Calculated properties

| Compound | Space group | Method | Calculated lowest direct bandgap [eV] |
|---|---|---|---|
| Y3ScO6 | Cmc21 | r²SCAN | 4.30 |